La2Mn3RhP4 (P-4m2), neutral Rh-on-Mn antisite (site 3 of 3), 30-atom cell by HISS → N(E) within ~0.4 eV of E_F 0.321 states/eV per atom, spin polarization near E_F -8.23 %, net spin magnetisation per cell 31.77 μ_B, maximum site-projected spin moment 3.977 μ_B
MgTi3C (Pm-3m), Ag atom occupying a Mg lattice site, site fraction 1/7 by DFT-r2SCAN → lattice constant a 4.238 Å, average distance from the dopant site to its 12 nearest neighbors 2.969 Å, volume change per atom -0.602 %
Mo3Se3I (R-3), neutral Mo vacancy, 28-atom simulation cell by DFT-r2SCAN → average outward displacement of the defect's nearest neighbors -0.037 Å, largest atomic shift in the host crystal 0.247 Å
Ca2In4O7N (P1), middle pair by PBE0 (remark: doubtful) → calculated width of the largest electronic gap close to E_F 1.587 eV, calculated gap between the highest occupied and lowest unoccupied levels 1.587 eV
SrCa3Au2P2 (Cm) by GW (G0W0 from HSE06) → calculated E_gap 1.1 eV
Sc3RhNi2Sn3 (P-62m), (10-10) surface plane, film thickness 18.8 Å by r2SCAN+rVV10 → surface energy 1.8 J/m2
Mg2RuCoSb2 (C2/c), Al atom occupying a Co lattice site, site fraction 1/4 by PET-OMat-S (machine-learned potential) → substitutional energy 0.5 eV
Na3GaI4 (I4/mmm), (100) surface, 16.0 Å film by BEEF-vdW → electron affinity 2.7 eV
MnPt2Sn4 (R-3m), (0001) surface plane, film thickness 9.1 Å by DFT (LDA) (remark: doubtful: it includes the strain energy of another functional's geometry) → surface energy 0.8 J/m2
Bi2Si3O9 (P6_3/m), Ir atom occupying a Bi lattice site, site fraction 1/4 by optPBE-vdW → calculated width of the largest electronic gap close to E_F 1.524 eV, calculated gap between the highest occupied and lowest unoccupied levels 1.524 eV
Sr2ZnO2I2, N substituting for O in a sheet, 1 in 8 by DFT-HSE06 → valence band maximum below the vacuum level 5.9 eV
AgTl2CrCl6 (C2/m), (010) surface, 10.3 Å film by DFT-PBEsol → net magnetization 0.3 μB per atom
NiCuAl2 (Fm-3m) by DFT (LDA) → average volume per atom 12 A^3/atom
PdAu4In, (100)-oriented film, thickness ≈ 9 Å, indices referred to the ordered cell, Ag substituted for the outermost Au by DFT-HSE06 → workfunction 4.2 eV
Ta2W, (110)-oriented film, slab thickness ca. 9 Å, Miller indices {611} referred to the underlying cubic lattice by DFT-r2SCAN → workfunction 3.8 eV
HgAlSCl (P3m1), Ga atom occupying a Hg lattice site, site fraction 1/9 by rVV10 → lattice constant a 3.617 Å, unit-cell edge length c 9.187 Å, average distance from the dopant site to its 12 nearest neighbors 3.663 Å, volume change per atom -1.373 %
Zr4SnPN2 (P-6m2), neutral Sn vacancy, 32-atom simulation cell by DFT-r2SCAN → N(E) within ~0.4 eV of E_F 0.385 states/eV per atom
PbCdHg2Se4 (I-42m) by DFT-PBEsol → bulk modulus K 46 GPa
Cu2Au6In (Immm) by HISS → calculated E_gap 0.0 eV
Ti7CN6 (C2/m) by SG4 → N(E) within ~0.4 eV of E_F 0.398 states/eV per atom
Bi2S2Se, neutral Se vacancy in a sheet, 35-atom simulation cell by DFT (LDA) → valence band maximum below the vacuum level 5.6 eV
TiMo3N4 (P3m1) by DFT-PBEsol → E_f -0.9 eV atom⁻¹
ordered AgInS1.5Te0.5 (C2), As atom occupying a S lattice site (site 2 of 2), site fraction 1/12 by r2SCAN+rVV10 (remark: doubtful: it includes the strain energy of another functional's geometry) → substitutional energy 1.7 eV
Sr5Pt2Sn (I4/mcm) by PET-OMat-S (machine-learned potential) → elastic tensor component C44 20.35 GPa, ν_VRH 0.278